## Cl diffusion along the coincidence-site-lattice interface between Rh(111) and O-terminated α-quartz SiO₂(0001), commensurate 13:4 interface supercell, rotated 13.9°, SiO₂ strained -1.5%/-1.5%
GGA-PBEsol results
remark: the same calculation in r2SCAN missed its lab check; an idealized interface; may depend on the cell's width
energy of the pair of substitutional Cl and a vacancy on Rh sites above the most stable state of Cl there: 0.00 eV